Simulation summary

Task: estimate the r2SCAN result for GaAl2B2Sb5 in R3m.
Answer: V/N 24.7 Å³/atom

Task: estimate the MACE-MPA-0 (machine-learned potential) result for PdSe$_{2}$F in C222$_{1}$, #20 (+3% uniaxial strain along [100]).
Answer: minimum optical phonon frequency ω$_{min}$ at the Γ point (imaginary modes negative) 40.65 cm^-1

Task: estimate the r2SCAN result for Mo$_{3}$W$_{4}$ in R$\bar{3}$m, #166.
Answer: D(E) averaged from about 0.2 eV below to about 0.2 eV above E$_{F}$ 0.462 states/eV per atom

Task: estimate the MACE-MPA-0 (machine-learned potential) result for BeCdSn2As4 in I-42m.
Answer: second-order elastic constant C$_{44}$ 30.86 GPa, Hill-averaged Poisson ratio 0.331, polycrystalline P-wave velocity 4.054 km/s, isotropic aggregate V$_{S}$ 2.037 km/s and θ$_{D}$ from elastic constants 230.3 K

Q: What does HISS give for VMgO$_{3}$ in Cmcm, #63 (-3% uniaxial strain along [001])?
A: The maximum local spin moment is 0.781 μ_B, the strain energy per atom is 9.072 meV/atom and the uniaxial tensile stress (negative in compression) is -7.084 GPa.

Task: estimate the r2SCAN result for Y$_{3}$MgO in Pm$\bar{3}$m, #221.
Answer: a-axis length 4.835 Å, mass per unit volume 4.511 g/cm^3, mean distance to the closest neighbouring atom 2.618 Å and mean Y–neighbor distance (2 nearest neighbors) 2.417 Å

Q: What does HSE12 give for Cd$_{3}$BeTeS$_{3}$ in R3m, #160?
A: The calculated electronic band gap is 2.34 eV.

Q: What does GAM give for TiAs$_{2}$O$_{6}$F$_{2}$ in P$\bar{3}$m1, #164 (remark: doubtful)?
A: The m$_{h}$* (harmonic average over directions) is 2.178 m_e.

Q: What does HSE06 give for SnAu$_{4}$Y in P6/mmm, #191?
A: The E$_{form}$ is -0.46 eV atom⁻¹.

Q: What does PBEsol give for ordered Ga$_{0.8}$Al$_{0.2}$Sb in Imm2, #44 (+6.75% shear strain between [001] and [010]) (remark: without LO-TO splitting)?
A: The highest optical phonon frequency at Γ is 315 cm^-1.

Q: What does TM give for ordered In$_{0.5}$Ga$_{0.5}$Sb in R3m, #160 (remark: doubtful: the cell isn't fully relaxed)?
A: The D(E) averaged from about 0.2 eV below to about 0.2 eV above E$_{F}$ is 0.028 states/eV per atom.

Task: estimate the PET-OMat-S+D3(BJ) (machine-learned potential) result for ZnCd$_{2}$Se$_{3}$ in I$\bar{4}$m2, #119 (at 6 GPa).
Answer: V/N 24.3 Å³/atom

Task: estimate the HSE06 result for CuAgZr in I4mm, #107.
Answer: V/N 17.3 Å³/atom

Q: What does HSE12s give for Pd$_{4}$RuCo$_{3}$Si$_{4}$ in I$\bar{4}$2m, #121 (remark: doubtful: the cell isn't fully relaxed)?
A: The calculated electronic band gap is 0.00 eV.

Q: What does PET-MAD-S 1.6 (machine-learned potential) give for ordered In$_{0.75}$Al$_{0.25}$P$_{0.5}$As$_{0.5}$ in Amm2, #38 (remark: without LO-TO splitting)?
A: The highest optical phonon frequency at Γ is 356 cm^-1.

Task: estimate the vdW-DF3-opt1 result for AgCuHgPbTe4 in I-4.
Answer: D(E) averaged from about 0.2 eV below to about 0.2 eV above E$_{F}$ 0.312 states/eV per atom

Q: What does PET-OMat-S+D3(BJ) (machine-learned potential) give for ZnMg$_{2}$O$_{3}$ in I4/mmm, #139 (+0.8% uniaxial strain along [001])?
A: The V/N is 9.6 Å³/atom.

Q: What does r2SCAN give for ordered Hf$_{0.75}$Zr$_{0.25}$GeSb in I4mm, #107 (at 4 GPa)?
A: The calculated electronic band gap is 0.00 eV.

Task: estimate the vdW-DF-cx result for GaNi$_{2}$Zr$_{3}$ in P4/mmm, #123 (remark: doubtful: it includes the strain energy of another functional's geometry).
Answer: E$_{form}$ -0.44 eV atom⁻¹

Q: What does r2SCAN give for PbLu2O4 in Cmcm?
A: The E$_{form}$ is -3.00 eV atom⁻¹.

Task: estimate the PBEsol result for Sc2TeS in R3m (remark: doubtful: the average over energy may be far from the value at the Fermi level itself, and can even change the other way).
Answer: D(E) averaged from about 0.2 eV below to about 0.2 eV above E$_{F}$ 0.215 states/eV per atom

Task: estimate the PBEsol result for CsICl2 in R-3m.
Answer: highest Gamma-point phonon wavenumber of the calculated cell 265.1 cm^-1 and energy of mixing ΔE$_{mix}$ (reference states: CsCl$_{3}$ and CsI$_{3}$, both in space group R$\bar{3}$m) -159.9 meV/atom

Q: What does PBEsol give for FeW$_{3}$ in Fm$\bar{3}$m, #225 (remark: not the ground state)?
A: The V/N is 14.6 Å³/atom.

Q: What does r2SCAN give for L12 TiAl3 in Pm-3m (-0.5% uniaxial strain along [110]) (remark: without LO-TO splitting)?
A: The highest optical phonon frequency at Γ is 364 cm^-1.